r2SCAN meta-GGA run on orthorhombic LaY7Sc2 in Immm finished: Sc 3d PDOS per atom integrated over occupied states = 1.7, centroid of the occupied Sc 3d PDOS (E_F = 0) = -0.68 eV
r2SCAN meta-GGA run on tetragonal Y4ZnGa3 in P4/mmm finished: Y 4d PDOS per atom integrated over occupied states = 2.2, centroid of the occupied Y 4d PDOS (E_F = 0) = -2.05 eV, Zn 3d PDOS per atom integrated over occupied states = 9.9, centroid of the occupied Zn 3d PDOS (E_F = 0) = -7.34 eV, Ga 4s PDOS per atom integrated over occupied states = 1.2, centroid of the occupied Ga 4s PDOS (E_F = 0) = -6.39 eV
r2SCAN meta-GGA run on cubic Mg3Ni2Ga in Fd-3m finished: Ni 3d PDOS per atom integrated over occupied states = 9.0, centroid of the occupied Ni 3d PDOS (E_F = 0) = -1.74 eV, Ga 4s PDOS per atom integrated over occupied states = 1.5, centroid of the occupied Ga 4s PDOS (E_F = 0) = -7.04 eV, Ga 4p PDOS per atom integrated over occupied states = 3.1, centroid of the occupied Ga 4p PDOS (E_F = 0) = -3.54 eV
r2SCAN meta-GGA run on orthorhombic Zr5TiIn6 in Immm finished: Zr 4d PDOS per atom integrated over occupied states = 3.1, centroid of the occupied Zr 4d PDOS (E_F = 0) = -1.60 eV, Ti 3d PDOS per atom integrated over occupied states = 2.8, centroid of the occupied Ti 3d PDOS (E_F = 0) = -1.31 eV, In 5s PDOS per atom integrated over occupied states = 1.1, centroid of the occupied In 5s PDOS (E_F = 0) = -6.18 eV
r2SCAN meta-GGA run on tetragonal Mg2Pt9Cu in P4/mmm finished: Pt 5d PDOS per atom integrated over occupied states = 9.0, centroid of the occupied Pt 5d PDOS (E_F = 0) = -3.41 eV, Cu 3d PDOS per atom integrated over occupied states = 9.7, centroid of the occupied Cu 3d PDOS (E_F = 0) = -2.42 eV
r2SCAN meta-GGA run on KCu3F9 in Amm2 finished: K 3p PDOS per atom integrated over occupied states = 6.0, centroid of the occupied K 3p PDOS (E_F = 0) = -11.80 eV, Cu 3d PDOS per atom integrated over occupied states = 8.8, centroid of the occupied Cu 3d PDOS (E_F = 0) = -3.72 eV, F 2p PDOS per atom integrated over occupied states = 5.7, centroid of the occupied F 2p PDOS (E_F = 0) = -3.59 eV
r2SCAN meta-GGA run on monoclinic La8RuIrPd2 in P2/m finished: La 5d PDOS per atom integrated over occupied states = 2.1, centroid of the occupied La 5d PDOS (E_F = 0) = -1.70 eV, La 4f PDOS per atom integrated over occupied states = 0.2, centroid of the occupied La 4f PDOS (E_F = 0) = -2.05 eV, Ru 4d PDOS per atom integrated over occupied states = 7.4, centroid of the occupied Ru 4d PDOS (E_F = 0) = -2.19 eV
r2SCAN meta-GGA run on Ca2BiInO6 in P21/c finished: Bi 6s PDOS per atom integrated over occupied states = 1.0, DOS-weighted average of E − E_VBM over occupied Bi 6s states = -8.20 eV, Bi 6p PDOS per atom integrated over occupied states = 1.1, DOS-weighted average of E − E_VBM over occupied Bi 6p states = -3.50 eV, In 5s PDOS per atom integrated over occupied states = 0.6, DOS-weighted average of E − E_VBM over occupied In 5s states = -5.08 eV
r2SCAN meta-GGA run on trigonal LaHf2N3 in P-3m1 finished: La 5d PDOS per atom integrated over occupied states = 1.9, centroid of the occupied La 5d PDOS (E_F = 0) = -2.64 eV, La 4f PDOS per atom integrated over occupied states = 0.2, centroid of the occupied La 4f PDOS (E_F = 0) = -2.33 eV, Hf 5d PDOS per atom integrated over occupied states = 2.1, centroid of the occupied Hf 5d PDOS (E_F = 0) = -4.80 eV
r2SCAN+rVV10 run on Li2TlAsBr6 in R-3 finished: Br 4p PDOS per atom integrated over occupied states = 5.4, DOS-weighted average of E − E_VBM over occupied Br 4p states = -2.17 eV
r2SCAN+U run on AlVO3 in Pnma finished: Al 3p PDOS per atom integrated over occupied states = 0.7, DOS-weighted average of E − E_VBM over occupied Al 3p states = -5.77 eV, V 3d PDOS per atom integrated over occupied states = 3.1, DOS-weighted average of E − E_VBM over occupied V 3d states = -2.09 eV, O 2p PDOS per atom integrated over occupied states = 5.1, DOS-weighted average of E − E_VBM over occupied O 2p states = -4.33 eV
r2SCAN meta-GGA run on rhombohedral magnesium gallate in R3m finished: Ga 4s PDOS per atom integrated over occupied states = 0.5, DOS-weighted average of E − E_VBM over occupied Ga 4s states = -5.25 eV, Ga 4p PDOS per atom integrated over occupied states = 0.7, DOS-weighted average of E − E_VBM over occupied Ga 4p states = -3.20 eV, O 2p PDOS per atom integrated over occupied states = 5.1, DOS-weighted average of E − E_VBM over occupied O 2p states = -2.00 eV
r2SCAN+rVV10 run on rhombohedral Tl3CeBi3Se8 in R-3m finished: Tl 6s PDOS per atom integrated over occupied states = 1.9, DOS-weighted average of E − E_VBM over occupied Tl 6s states = -4.63 eV, Tl 6p PDOS per atom integrated over occupied states = 1.0, Ce 5d PDOS per atom integrated over occupied states = 2.1, Ce 4f PDOS per atom integrated over occupied states = 1.0, DOS-weighted average of E − E_VBM over occupied Ce 4f states = -1.16 eV
r2SCAN meta-GGA run on trigonal LaMgPt2Ge2 in P-3m1 finished: Ge 4s PDOS per atom integrated over occupied states = 1.5, centroid of the occupied Ge 4s PDOS (E_F = 0) = -9.10 eV, Ge 4p PDOS per atom integrated over occupied states = 3.1, centroid of the occupied Ge 4p PDOS (E_F = 0) = -3.39 eV
r2SCAN+rVV10 run on triclinic C14H14B2N2O12Pt in P-1 finished: B 2p PDOS per atom integrated over occupied states = 1.3, DOS-weighted average of E − E_VBM over occupied B 2p states = -5.76 eV, C 2p PDOS per atom integrated over occupied states = 2.2, DOS-weighted average of E − E_VBM over occupied C 2p states = -5.85 eV, O 2p PDOS per atom integrated over occupied states = 4.7, DOS-weighted average of E − E_VBM over occupied O 2p states = -5.04 eV
r2SCAN+U run on monoclinic MgCrSiO5 in C2/c finished: Cr 3d PDOS per atom integrated over occupied states = 3.9, DOS-weighted average of E − E_VBM over occupied Cr 3d states = -3.11 eV, Si 3p PDOS per atom integrated over occupied states = 0.9, DOS-weighted average of E − E_VBM over occupied Si 3p states = -4.86 eV, O 2p PDOS per atom integrated over occupied states = 5.1, DOS-weighted average of E − E_VBM over occupied O 2p states = -3.27 eV